DFT results

* monoclinic GeP [C2/m]: DFT (r2SCAN) modulus of rigidity (G) 20 GPa, E 47 GPa
* TiZnSn6 [Aea2]: DFT (r2SCAN) (remark: the magnetic order is undecided) site magnetic moment (max.) 0.59 μ_B, volume magnetization μ_0M 0.00 T, abs(P(E_F)) 0.00 %, energy of the lowest non-ferromagnetic order relative to the ferromagnetic state -1 meV per magnetic atom
* rhombohedral SnNbO3 [R3m]: r2SCAN+rVV10 cell volume per atom 14 A^3/atom
* orthorhombic In3Ti2S8 [Imm2]: DFT (r2SCAN) cell volume per atom 22 A^3/atom
* rhombohedral In3WO6 [R-3], transition: Néel: HSE06 fit to orders mean-field Néel temperature T_N from HSE06 energy mapping 1136 K, Curie-Weiss temperature from HSE06 energy mapping -1239 K, spin-wave velocity (HSE06, total-energy mapping) 65.9 km s⁻¹
* tetragonal BaCu2O3 [I4_1/amd]: DFT (r2SCAN) cell volume per atom 14 A^3/atom
* tetragonal FeZn [P4/mmm]: DFT (r2SCAN) modulus of rigidity (G) 55 GPa, E 147 GPa
* orthorhombic CaAu [Cmcm]: DFT (r2SCAN) formation energy per atom -0.8 eV atom⁻¹
* LaNbS4 [P21/c]: r2SCAN+rVV10 D_calc 4.19 g cm⁻³, signed distance to the hull of all other phases (positive above) 73 meV per atom, cohesive energy of the solid 5.52 eV atom⁻¹
* hexagonal Y3MoN5 [P6_3mc]: DFT (r2SCAN) cell volume per atom 15 A^3/atom
* rhombohedral Ba2PdThO6 [R-3]: G₀W₀@r2SCAN calculated difference between the direct and fundamental G0W0 band gaps without excitonic effects 0.03 eV
* BaMn3Se4 [P6522]: DFT (r2SCAN) calculated smallest direct band-gap energy E_g,dir 2.20 eV